Simulation summary

Within r2SCAN meta-GGA, Hf₂ZrCu₄Ge₄ (Immm) is found to have a mean Bader effective charge Q_B of Hf of 1.57 e, a mean Bader effective charge Q_B of Zr of 1.50 e, a mean Bader effective charge Q_B of Cu of -0.27 e and a mean Bader effective charge Q_B of Ge of -0.89 e.
Within r2SCAN+rVV10, ErTeI (Pmmn) is found to have a mean Bader effective charge Q_B of Er of 1.83 e, a mean Bader effective charge Q_B of Te of -1.19 e and a mean Bader effective charge Q_B of I of -0.64 e.
TiV₃ (P4/nmm) was studied in r2SCAN meta-GGA, where its mean Bader effective charge Q_B of Ti equals 0.42 e and its mean Bader effective charge Q_B of V equals -0.13 e.
BaMgAg (Pnma) was studied in r2SCAN meta-GGA, where its mean Bader effective charge Q_B of Ba equals 1.09 e, its mean Bader effective charge Q_B of Mg equals 0.88 e and its mean Bader effective charge Q_B of Ag equals -1.98 e.
Within r2SCAN+rVV10, BiRuO₅ (P1) is found to have a mean Bader effective charge Q_B of Bi of 2.15 e, a mean Bader effective charge Q_B of Ru of 2.26 e and a mean Bader effective charge Q_B of O of -0.88 e.
Within r2SCAN meta-GGA, beta-Y2NCl3 (C2/m) is found to have a mean Bader effective charge Q_B of Y of 2.08 e, a mean Bader effective charge Q_B of N of -1.85 e and a mean Bader effective charge Q_B of Cl of -0.77 e.
Ag₃MnS₄ (I4̄2m) was studied in r2SCAN meta-GGA, where its mean Bader effective charge Q_B of Ag equals 0.50 e, its mean Bader effective charge Q_B of Mn equals 1.22 e and its mean Bader effective charge Q_B of S equals -0.68 e.
YCu₂GeSi (I4mm) was studied in r2SCAN meta-GGA, where its mean Bader effective charge Q_B of Y equals 1.71 e, its mean Bader effective charge Q_B of Cu equals -0.25 e, its mean Bader effective charge Q_B of Ge equals -0.81 e and its mean Bader effective charge Q_B of Si equals -0.39 e.
Sm₂ReO₅ (P4/n) was studied in r2SCAN meta-GGA, where its mean Bader effective charge Q_B of Sm equals 2.23 e, its mean Bader effective charge Q_B of Re equals 1.95 e and its mean Bader effective charge Q_B of O equals -1.28 e.
Pb₇Br₂F₁₂ (P6̄) was studied in r2SCAN meta-GGA, where its mean Bader effective charge Q_B of Pb equals 1.57 e, its mean Bader effective charge Q_B of Br equals -0.66 e and its mean Bader effective charge Q_B of F equals -0.80 e.
Within r2SCAN meta-GGA, disodium tellurate (Pbcn) is found to have a mean Bader effective charge Q_B of Na of 0.88 e, a mean Bader effective charge Q_B of Te of 3.35 e and a mean Bader effective charge Q_B of O of -1.28 e.
CsCl-type caesium fluoride (Pm3̄m) was studied in r2SCAN meta-GGA, where its mean Bader effective charge Q_B of Cs equals 0.88 e and its mean Bader effective charge Q_B of F equals -0.88 e.
Na-ordered P2-NaCo₂O₄ was studied in r2SCAN+U, where its mean Bader effective charge Q_B of Na equals 0.90 e, its mean Bader effective charge Q_B of Co equals 1.58 e and its mean Bader effective charge Q_B of O equals -1.02 e.
AuZr₄S₈ (F4̄3m) was studied in r2SCAN meta-GGA, where its mean Bader effective charge Q_B of Au equals 0.30 e, its mean Bader effective charge Q_B of Zr equals 2.14 e and its mean Bader effective charge Q_B of S equals -1.11 e.
TeCl4 (C2/c) was studied in r2SCAN+rVV10, where its mean Bader effective charge Q_B of Te equals 1.86 e and its mean Bader effective charge Q_B of Cl equals -0.46 e.
NbWMo₄ (C2/m) was studied in r2SCAN meta-GGA, where its mean Bader effective charge Q_B of Nb equals 0.68 e, its mean Bader effective charge Q_B of W equals -0.20 e and its mean Bader effective charge Q_B of Mo equals -0.12 e.